At the PET-OMat-S (machine-learned potential) level, the Zr-Mn-Pt compound ZrMnPt [P4/nmm] (remark: not the ground state) shows a C44 of 57.78 GPa, a Poisson's ratio ν_H in the Hill approximation of 0.319, a polycrystalline P-wave velocity of 3.928 km s⁻¹, a shear sound speed (polycrystalline) of 2.023 km s⁻¹ and a Debye temperature Θ_D from the average sound velocity of 259.8 K.
At the PET-OMat-S (machine-learned potential) level, the Ag-Ir-Cu compound AgIr2Cu [P4/mmm] shows a C44 of 69.27 GPa, a Poisson's ratio ν_H in the Hill approximation of 0.370, a polycrystalline P-wave velocity of 4.086 km s⁻¹, a shear sound speed (polycrystalline) of 1.855 km s⁻¹ and a Debye temperature Θ_D from the average sound velocity of 254.4 K.
According to PET-OMat-S (machine-learned potential), CaTiIr [P4/nmm] has a C44 of 22.80 GPa, a Poisson's ratio ν_H in the Hill approximation of 0.339, a polycrystalline P-wave velocity of 3.612 km s⁻¹, a shear sound speed (polycrystalline) of 1.781 km s⁻¹ and a Debye temperature Θ_D from the average sound velocity of 211.1 K.
According to SevenNet-l3i5 (machine-learned potential), the Ti-Cr compound Ti4Cr [I4/m] has a C44 of 0.89 GPa, a Poisson's ratio ν_H in the Hill approximation of 0.467, a polycrystalline P-wave velocity of 4.821 km s⁻¹, a shear sound speed (polycrystalline) of 1.194 km s⁻¹ and a Debye temperature Θ_D from the average sound velocity of 161.4 K.
At the DFT (PBEsol) level, Al2NP [P3m1] shows a C44 of 44.00 GPa, a Poisson's ratio ν_H in the Hill approximation of 0.301, an empirically predicted hardness H_V of 8.125 GPa, a polycrystalline P-wave velocity of 8.292 km s⁻¹, a shear sound speed (polycrystalline) of 4.428 km s⁻¹ and a Debye temperature Θ_D from the average sound velocity of 597.5 K.
According to PET-OMat-S (machine-learned potential), the sodium aluminum gallium sulfide Na2AlGaS4 [I-4] has a C44 of 23.60 GPa, a Poisson's ratio ν_H in the Hill approximation of 0.335, a polycrystalline P-wave velocity of 4.728 km s⁻¹, a shear sound speed (polycrystalline) of 2.353 km s⁻¹ and a Debye temperature Θ_D from the average sound velocity of 274.8 K.
According to vdW-DF2, Na2OTeZn [P4/mmm] has a C44 of 32.73 GPa, a Poisson's ratio ν_H in the Hill approximation of 0.267, a polycrystalline P-wave velocity of 3.900 km s⁻¹, a shear sound speed (polycrystalline) of 2.200 km s⁻¹ and a Debye temperature Θ_D from the average sound velocity of 269.2 K.
At the MACE-MPA-0 (machine-learned potential) level, Lu2FeZnO6 [R-3] shows a C44 of 33.44 GPa, a Poisson's ratio ν_H in the Hill approximation of 0.333, a polycrystalline P-wave velocity of 4.598 km s⁻¹, a shear sound speed (polycrystalline) of 2.301 km s⁻¹ and a Debye temperature Θ_D from the average sound velocity of 337.8 K.